DFT results

compound	space group	case	measured	functional	remark	work function [eV]
Co (cobalt metal)	R-3m	(0001)-oriented surface, 22.6 Å thin film	Co (P63/mmc): work function 5.2 eV (single crystal, (0001) face, angle-resolved photoemission)	r²SCAN+rVV10	-	4.65
PdTe (palladium monotelluride)	R3m	(11-20)-oriented surface, 16.6 Å thin film	-	DFT (r2SCAN)	-	4.92
Ga₂FeY₈(110) surface	C2/m	9.5 Å thin film	-	DFT (r2SCAN)	-	3.13
Sn₂HfS₂Se₄	-	As on the S site (As(S)) in a sheet, 1 in every 6 substituted	-	hybrid DFT (HSE06)	doubtful: the k-mesh, or the interpolation on it, may be too coarse	6.29
PdCoRh₂Sc₄(10-10) surface	R-3m	5.2 Å thin film	-	HISS	-	3.43
Co₃Si(001) surface	Cmcm	7.3 Å thin film	-	HISS	doubtful	4.39
Ni₃Pt₄Fe(100) surface	I4/mmm	3.8 Å thin film	-	DFT (r2SCAN)	-	5.19
Ti3IrCo2	P-3m1	(10-10) surface, 11.0 Å film	-	BEEF-vdW	-	4.15
Ni₃Mg(0001) surface	P6₃/mmc	8.2 Å thin film	-	DFT (r2SCAN)	-	4.34
AuCu2Sn3	R-3	(11-20) surface, 10.9 Å film	-	optB88-vdW	-	4.32
AlNi₈(001) surface	I4/mmm	7.0 Å thin film	-	hybrid DFT (HSE06)	doubtful: the cells may be in different spin or electronic states, so their differences needn't come from the stated change	4.28
Al₂CuNi₃(100) surface	Cmmm	5.2 Å thin film	-	hybrid DFT (HSE06)	doubtful: the k-mesh, or the interpolation on it, may be too coarse	4.48
AgAs₂(001) surface	P2₁/c	3.9 Å thin film	-	mTASK	-	4.89
AlCu₄(10-11) surface	P-3m1	9.0 Å thin film	-	DFT (r2SCAN)	-	4.48
Ga₆NiLa₂(110) surface	Fm-3m	6.2 Å thin film	-	hybrid DFT (HSE06)	-	3.78
SnRh₂(001) surface	Pnma	4.0 Å thin film	-	DFT (r2SCAN)	-	4.61
Rh₃W(100) surface	I4/mmm	5.7 Å thin film	-	hybrid DFT (HSE06)	-	4.71
AlAu₂Zr(110) surface	Fm-3m	7.0 Å thin film	-	HSEsol	-	4.40
HfTiNbN3	P3m1	(11-20) surface, 7.7 Å film	-	HSEsol+SOC	-	3.11
IrMnCaGe₂(100) surface	I-4m2	8.0 Å thin film	-	rVV10	-	3.94
CuNiLaSi₂(100) surface	P4/nmm	6.1 Å thin film	-	optPBE-vdW	-	3.96
Mn₂La₂CGe₂(010) surface	C2/m	8.2 Å thin film	-	DFT (r2SCAN)	doubtful	3.55
Ag₄Zr	-	(001) surface slab, roughly 14 Å in thickness, a {110} face of the cubic parent, outermost silver substituted with gold	-	DFT (r2SCAN)	-	3.89
Al₂CuAu₇(100) surface	I4/mmm	6.2 Å thin film	-	SG4	-	4.61
AuBa₃(11-20) surface	R-3m	13.8 Å thin film	-	DFT (LDA)	-	1.54
Sn₂In₃PdCa₃(10-10) surface	P-62m	13.1 Å thin film	-	hybrid DFT (HSE06)	-	3.48
Sn₂NbS₆	-	isolated sheet	-	DFT (LDA)	-	6.38
PdAg4Zn5	P4/mmm	(101) surface, 9.1 Å film	-	DFT-PBEsol	-	4.14
SnMoSe3Te	Pm	sheet, 1 layer	-	MVS	doubtful	5.81
Nb₅S₄(101) surface	I4/m	12.5 Å thin film	-	DFT-PBEsol	-	3.71
Sc₂YN(11-20) surface	R-3m	4.9 Å thin film	-	hybrid DFT (HSE06)	-	3.16
Pd3Cu	-	(0001) film, about 9 Å thick	-	hybrid DFT (HSE06)	-	5.09